Calculated properties

single N adatom on bare CoSi2(111), ending in a Si-Co-Si trilayer; transition-state theory on rev-vdW-DF2 (remark: the same calculation in r2SCAN+rVV10 missed its lab check on barriers; the prefactor is assumed, and may be tenfold off); single-path hopping rate in the most favorable direction at 25 °C: 900 s⁻¹; single-path hopping rate in the most favorable direction at 100 °C: 110000 s⁻¹; single-path hopping rate in the most favorable direction at 250 °C: 2.7e+07 s⁻¹; single-path hopping rate in the most favorable direction at 400 °C: 6.2e+08 s⁻¹
Al(N(CH3)2)2Cl(ads) on aluminum/ruthenium-terminated RuAl(110); RPBE//rev-vdW-DF2 (remark: the same calculation in rev-vdW-DF2 missed its lab check); energy of adsorption (negative = exothermic): -1.13 eV; formation energy with Al(s), CH4(g), NH3(g), HCl(g) and H2(g) as reference species: 2.06 eV
rhombohedral perovskite LaAlO3, F–N complex (FO–NO), in its lowest form at each charge; DD-r²SCAN (remark: rough, as the host's stress is far from linear; the supercell may bias an open shell's anisotropy; not checked against measurements); lowest principal elastic dipole moment at charge +1 and EF = Ev (positive sign: defect expands the lattice): 1.6 eV; P2 (principal elastic dipole components ordered P1 ≤ P2 ≤ P3, positive = expansive), q = +1, EF = E_VBM: 5.5 eV; maximum eigenvalue of the elastic dipole tensor Pij for q = +1 and EF = E_VBM (positive = expansive): 6.1 eV
hexagonal TaSi2 (space group No. 180), Pd atom occupying a Ta lattice site (PdTa), rich limits set by the pure elements or spontaneous vacancies, ignoring other compounds; optB86b-vdW on r²SCAN geometries (remark: not checked against measurements); heat of solution of bulk palladium at the Ta-rich limit: 1.84 eV; heat of solution of bulk palladium at the Si-rich limit: 0.48 eV
reaction Ru(Me-amd)2(CO)2* + H* → Ru(Me-amd)(CO)2* + HMe-amd* on Ru/Si-terminated CsCl-type RuSi(110), HMe-amd: N,N'-dimethylacetamidine, Me-amd: N,N'-dimethylacetamidinate; r²SCAN+rVV10//rev-vdW-DF2 (remark: this method puts whole depositions too far uphill); ΔE_rxn (species adsorbed separately): -2.48 eV
gas-phase ligand exchange between W(CH3)6 and Si2H6 to form WH(CH3)5 and CH3SiH2SiH3; ωB97M-V//ωB97X-D3(BJ) (remark: not checked against measurements); ΔH‡ (298 K, singlet path, vs. separated reactants): 56.7 kJ/mol
Si dangling-bond defect of the Si_2O≡Si type near the interface of SiO2 on Si(001), 1.2 Å into the Si from interface 1, total charge +1, reaction: Si-H + H in a bond of the channel → bare Si + H2; HSE06 + transition-state theory with a kT/h prefactor (remark: one path at one site in one model; the reactants have a lower arrangement; this method missed its lab check); log10 of the forward rate constant (s⁻¹) from the ZPE-corrected barrier at 125 °C: -0.5; log10 of the forward rate constant (s⁻¹) from the ZPE-corrected barrier at 400 °C: 5.2
the reaction Sc(acac)3* + H* → Sc(acac)2* + Hacac* on Al/Sc-terminated Al3Sc(111) precovered with 6.9 H per nm², 2.03 nm² cell, Hacac: acetylacetone (enol), acac: acetylacetonate; RPBE//rev-vdW-DF2 (remark: the saddle has no imaginary mode on a rigid slab; the layer rearranges into a higher form than its reference, and a lower one may exist; the search may have missed a lower arrangement of the layer; the barrier may be too low, as DFT didn't follow the whole path; DFT didn't follow the whole path); activation energy relative to the separately adsorbed reactants: 2.36 eV
TiSi2 (space group Fddd), S migration by the interstitial mechanism, at rest S takes a site of Si and pushes that atom out, with a the shortest axis and c the longest, in the fastest direction, along [001]; r²SCAN + harmonic transition-state theory (remark: not checked against measurements; the lowest interstitial has a host atom off its site, which may take a high barrier to reach; most of the impurity would be trapped at vacancies, so a measured diffusivity would be lower); log10 of the diffusion coefficient in m²/s at 800 °C: -12.7; log10 of the diffusion pre-exponential factor D0 (m²/s) at 400 °C: -6.9
interstitial Ag atom in hydrogenated amorphous carbon (a-C:H) containing 36 at.% H, mean over cells' lowest sites; DD-PBE0 on r²SCAN geometries (remark: not checked against measurements; the glass is a bond-switching model; charge or spin leaves the guest in some cells; an electronic state is unsure); (0/+1) CTL above the VBM: 1.99 eV; (−1/0) CTL above the VBM: 2.82 eV
pristine (10-10)-oriented slab of wurtzite-phase ZnO, Ge atom (in GeH3; bonded to 3 H, and to O of the surface) of reacted GeH4 (split into GeH3 (on O) and H (on Zn)), coverage 0.75 per nm²; HSE06 ΔSCF on r²SCAN+rVV10 geometries (remark: its lab check passed, but had no case like this; a 3p hole stands in for the 3d one; other products may be lower); binding energy Eb of the germanium 3d5/2 level with respect to the vacuum level of the surface without adsorbates (calibrated to one measured line): 36.61 eV
reaction of the F⁻ anion with Sn(OH)3–OSn(OH)3 (model compound for SnO2) that cleaves the Sn–O linkage in water, 3 further explicit waters, etchant at 1 mol/L, a path on which the metal first binds the new group; r²SCAN-D4/SMD//B3LYP-D4 (remark: this method missed its lab check; the metal has fewer neighbors than in many solids, so may react far more easily than its film; the metal may hold too few waters; ωB97M-V's barriers on metals are below measured ones; forms with a further bridge, which can be much lower, were left out); maximum Gibbs energy rise from the reactants or any minimum to a later transition state at 25 °C: 48.7 kJ/mol; log10 k (Eyring, per bond, k in s⁻¹, 25 °C, 1 M etchant): 4.3